Crystal, Functional, Remark, Thermochemical threshold energy at 0 K [eV]
the gas-phase dissociative electron attachment e⁻ + Ir(CO)3(NO) → Ir(CO)2(NO)⁻ + CO, r²SCAN-D4//ωB97X-D3(BJ), not checked against measurements, -0.73
electron-impact cracking of Ca(O₂CH)₂ gas to Ca(O₂CH)⁺ + O₂CH + 2e⁻, B2GP-PLYP-D3(BJ)//ωB97X-D3(BJ), not checked against measurements, 11.43
dissociative ionization of gas-phase LaOF by electron impact to give LaO⁺ + F + 2e⁻, r²SCAN-D4//ωB97X-D3(BJ), not checked against measurements, 11.42
the gas-phase dissociative electron attachment e⁻ + ZnH(SMe) → Zn(SMe)⁻ + H, PBE0-D3(BJ)//ωB97X-D3(BJ), not checked against measurements, 1.58